First-principles data

[r2SCAN+U] calcium titanium trioxide [R-3]: density = 3.72 g/cm^3; vs measured: CaTiO3 (Pnma): density 4.1 g/cm³ (293 K)